* HfZrO4 in Pc, C on O's site next to Ga on Hf's site, polar orthorhombic phase, Hf and Zr in alternate (001) planes, charge 0, spin 1/2, on the O site with 2 Hf and 1 Zr at a mean 2.11 Å, about C1 symmetry, nucleus: O with 1 Ga at 1.95 Å and 2 Zr at 2.02 to 2.10 Å, 2.96 Å from the atom with the most spin: r²SCAN on HSE06 geometries (remark: this charge is never the stable one; in a test radical the isotropic part was over 25% off the all-electron value) ¹⁷O A_iso -8.62 MHz, ¹⁷O anisotropic hfi parameter (A∥ − a)/2 -2.90 MHz